Within DFT (PBEsol), a periodically ordered alloy containing 1 Mg_Si per 16 Si lattice sites in Si [Fd-3m, no. 227] (cell formula Si15Mg, SG F-43m, charge 0, shear plane (111), shear direction [11-2], other σij = 0) (remark: not checked against measurements; the structure may change to another form before the highest stress; the unstrained cell is only metastable, so the peak may mark the guest's rearrangement and not the crystal's failure; earlier instabilities weren't tested; the guest probably rearranges at a first, lower peak) is found to have an ideal shear strength (a later, higher peak of the true stress) of 3.69 GPa.

Ti2N [P4_2/mnm, no. 136] (anti-rutile-type structure, in shear on (010) along [001], other stresses relaxed) was studied in DFT (r2SCAN) (remark: this method missed its lab check), where its theoretical strength in shear τth (first local maximum of the Cauchy stress) equals 21.9 GPa and its theoretical shear strength normalised by the shear modulus equals 0.143.

ZnTe [F-43m, no. 216] (sheared along [1-10] on (111), cell otherwise free to relax) was studied in DFT (PBEsol) (remark: the same calculation in r2SCAN missed its lab check; another distortion may set in much earlier), where its theoretical strength in shear τth (first local maximum of the Cauchy stress) equals 3.72 GPa.

C [P6_3/mmc, no. 194] (graphite-like structure, under pure shear stress on (10-10) along [-12-10]) was studied in optB88-vdW (remark: the same calculation in r2SCAN+rVV10 missed its lab check; in r2SCAN+rVV10 an instability sets in before the peak), where its theoretical strength in shear τth (first local maximum of the Cauchy stress) equals 105.8 GPa.

ScN [Fm-3m, no. 225] (sheared along [11-2] on (111), cell otherwise free to relax) was studied in DFT (r2SCAN) (remark: this method missed its lab check; in r2SCAN an instability sets in before the peak), where its theoretical strength in shear τth (first local maximum of the Cauchy stress) equals 42.7 GPa and its theoretical shear strength normalised by the shear modulus equals 0.266.

MoP [P-6m2, no. 187] (WC-type, (10-10)[-12-10] shear, other stress components relaxed) was studied in DFT (PBEsol) (remark: the same calculation in r2SCAN missed its lab check), where its theoretical strength in shear τth (first local maximum of the Cauchy stress) equals 15.4 GPa.

Within DFT (PBEsol), TaN [P-62m, no. 189] (ε phase, shear on (11-20) toward [0001] with the other five stress components relaxed) (remark: the same calculation in r2SCAN missed its lab check) is found to have a theoretical strength in shear τth (first local maximum of the Cauchy stress) of 26.7 GPa.